First-principles data

Calculations on gaseous SiH3CH2SiH2Me (name: 1,3-disilabutane) with r²SCAN-D4//ωB97X-D3(BJ) yield a first adiabatic ionization energy of 9.33 eV.

With ωB97M-V//ωB97X-D3(BJ), we obtain for gaseous W(CO)2 (name: dicarbonyltungsten) (remark: not checked against measurements; a ground state's spin is unsure) a first adiabatic ionization energy of 7.09 eV.

Calculations on gaseous GaBr (name: gallium monobromide) with r²SCAN-D4//ωB97X-D3(BJ) (remark: not checked against measurements) yield a first adiabatic ionization energy of 9.54 eV, a vertical electron affinity of 0.32 eV, an electron affinity (adiabatic) of 0.43 eV and a vertical detachment energy (VDE) of the anion of 0.56 eV.

Calculations on gaseous CH3CHNCH(CH3)2 with ωB97M-V//ωB97X-D3(BJ) (remark: not checked against measurements) yield a first adiabatic ionization energy of 8.46 eV.